First-principles data

MACE-MPA-0 (machine-learned potential) gives TaW3 in Immm an energy of formation of -0.09 eV per atom.
DFT (LDA) predicts that As substituting for Si in Mn5Si3-type Zr5Si3 in P63/mcm (1 in 12) has a density of states within about 0.4 eV of the Fermi level of 0.557 states/eV per atom.